MEAM (force field) gives MnFe2Ni9 [Cmmm] a bulk elastic modulus of 183 GPa.

PBEsol gives InBSb2 [P-4m2] a volumetric mass density of 6.029 g/cm3, an average nearest-neighbor distance ⟨d_NN⟩ of 2.466 Å, a lattice parameter along the a axis of 4.062 Å, a c of 6.162 Å and an average B-site bond length (4 nearest neighbors) of 2.370 Å.

GFN1-xTB (tight binding) predicts that Co3NiSi8 [Cmmm, No. 65] (under an applied pressure of 5 GPa) has a V/N of 13 Å³ per atom.

MACE-MPA-0 (machine-learned potential) gives Ru6AgNi [P-6m2, No. 187] a V/N of 14 Å³ per atom.